At the HSE06 level, Mn at the Al position in CsCl-type CoAl (Mn doping level: 12.5%) shows a density of states within about 0.4 eV of the Fermi level of 0.333 states/eV per atom, a spin polarisation near the Fermi level of 17.89 %, a net spin moment of the cell of 7.148 μB and a largest spin moment on one atom of 3.752 μB.
According to optPBE-vdW, tetragonal La2CoZnBi (space group P4/mmm, #123) has a density of states within about 0.4 eV of the Fermi level of 0.434 states/eV per atom.
According to PBEsol, Hf at the Zr position (site 2 of 3) in rhombohedral Zr2S3 (space group R-3, #148) (sublattice concentration 1/16) has a density of states within about 0.4 eV of the Fermi level of 0.416 states/eV per atom.
According to PBEsol, As substituting for Ge in Y3Al4Ge2 (space group P31m) (1 in 6) has a density of states within about 0.4 eV of the Fermi level of 0.409 states/eV per atom.
At the optB88-vdW level, Cd substituting for Ga in Li8Rh4AlGa3 (space group P-43m) (1 in 6) shows a density of states within about 0.4 eV of the Fermi level of 0.326 states/eV per atom.
According to PBEsol, Ti at the Nb position (14-fold site) in tetragonal Nb8N (space group P42/mnm, #136) (sublattice concentration 1/32) has a density of states within about 0.4 eV of the Fermi level of 0.915 states/eV per atom.
At the r2SCAN level, La at the Mo position in A15 Mo3Si (space group Pm-3n, #223) (sublattice concentration 1/24) shows a density of states within about 0.4 eV of the Fermi level of 0.496 states/eV per atom.
According to HSE06, neutral In on the Ni site in cubic MgRhNiIn (space group F-43m, #216) (32-atom simulation cell) has a density of states within about 0.4 eV of the Fermi level of 0.368 states/eV per atom.
According to PBEsol, Si at the Al position (next to 2 Al and 6 Au) in monoclinic La2Au7Al3 (space group P2/m, #10) (sublattice concentration 1/6) has a density of states within about 0.4 eV of the Fermi level of 0.441 states/eV per atom.
According to HSE06, neutral Ni on the Pd site in cubic WPdNi4 (space group F-43m, #216) (24-atom simulation cell) has a density of states within about 0.4 eV of the Fermi level of 0.562 states/eV per atom.
At the r²SCAN+SOC level, Al substituting for Zn in BaLaAu2Zn2 (space group P-3m1) (1 in 8) shows a density of states within about 0.4 eV of the Fermi level of 0.672 states/eV per atom.
At the r2SCAN level, a neutral vacancy on the Ga sublattice in rhombohedral ordered Ga0.5Al0.5Bi (space group R3m, #160) (28-atom simulation cell) shows a density of states within about 0.4 eV of the Fermi level of 0.310 states/eV per atom.
According to r²SCAN+SOC, Re at the Ti position in rock-salt TiC (Re doping level: 6.25%) has a density of states within about 0.4 eV of the Fermi level of 0.251 states/eV per atom.
According to LDA, Ta2CrWN2 (space group P4mm) has a density of states within about 0.4 eV of the Fermi level of 0.301 states/eV per atom.
According to BEEF-vdW, Pd substituting for Ti in TiAl2 (space group I41/amd) (1 in 8) has a density of states within about 0.4 eV of the Fermi level of 0.482 states/eV per atom.
At the HSE06 level, a neutral Pt-on-Rh antisite in PtRh2S4 (space group I41/amd) (28-atom cell) shows a density of states within about 0.4 eV of the Fermi level of 0.398 states/eV per atom.
According to PBEsol, orthorhombic Zr2Ta6Rh (space group Immm, #71) has a density of states within about 0.4 eV of the Fermi level of 1.068 states/eV per atom and an energy of mixing from Zr8Rh and Ta8Rh in the I4/mmm structure of 96.67 meV/atom.
According to r²SCAN+rVV10, B at the C position (site 7 of 8) in rhombohedral ordered Hf0.5Ti0.5C (space group R3m, #160) (B doping level: 12.5%) has a density of states within about 0.4 eV of the Fermi level of 0.157 states/eV per atom.
According to PBEsol, Al at the Co position in tetragonal ZrNbCoSi2 (space group I-4m2, #119) (sublattice concentration 1/5) has a density of states within about 0.4 eV of the Fermi level of 0.801 states/eV per atom, a spin polarisation near the Fermi level of -4.52 %, a net spin moment of the cell of 6.044 μB and a largest spin moment on one atom of 1.001 μB.
According to HSEsol, tetragonal YSc2GaC (space group P4/mmm, #123) has a density of states within about 0.4 eV of the Fermi level of 0.157 states/eV per atom, a shear modulus (Hill average) of 90.07 GPa, a Young's modulus (Hill average) of 209.9 GPa, an elastic constant C11 of 238.7 GPa, an elastic constant C12 of 50.08 GPa and an elastic constant C13 of 29.66 GPa.
At the PBEsol level, neutral Ru on the Pd site in tetragonal ZrRuPdGa (space group I-4m2, #119) (32-atom simulation cell) shows a density of states within about 0.4 eV of the Fermi level of 0.389 states/eV per atom.
At the MS-B86bl level, a neutral interstitial O atom in rhombohedral TiW (space group R3, #146) (32-atom simulation cell) (remark: doubtful: the average over energy may be far from the value at the Fermi level itself, and can even change the other way) shows a density of states within about 0.4 eV of the Fermi level of 0.985 states/eV per atom.
According to HSE06, Rh at the Nb position in cubic NbO (space group Pm-3m, #221) (sublattice concentration 1/12) has a density of states within about 0.4 eV of the Fermi level of 0.271 states/eV per atom, a spin polarisation near the Fermi level of 5.18 %, a net spin moment of the cell of 1.371 μB and a largest spin moment on one atom of 0.990 μB.
At the PBEsol level, Ni at the Ca position in orthorhombic CaCu2O3 (space group Pmmn, #59) (sublattice concentration 1/8) (remark: doubtful: the cells may be in different spin or electronic states, so their differences needn't come from the stated change) shows a density of states within about 0.4 eV of the Fermi level of 0.306 states/eV per atom.